With RS-DDH, we obtain for CsLaTe2 (R3m) a theoretical bandgap energy of 2.71 eV.
Calculations on As3 Ga1 In4 Sb2 (R3m) (P = 6 GPa) with HSE12s yield a theoretical bandgap energy of 0.00 eV.